Formula	Case	Functional	Remark	Harmonic wavenumber (intensity-weighted mean) [cm-1]
α-cristobalite SiO2(101) with 4.9 single silanols per nm²	band of the bend of OH bonded to Si (mixed with the motion of the slab's own bonds; Si-O stretch of OH bonded to Si; the lower in wavenumber of 2 such; 2 modes per cell) at the reacting site before the step O-HfCl3* + HCOOH → O-HfCl2(O2CH)* + HCl (earlier: HfCl4 binds at O-H and loses Cl as HCl), 1.6 nm² cell	rev-vdW-DF2	such values missed their lab check in r2SCAN+rVV10; less sure, as it couples to atoms that were held	847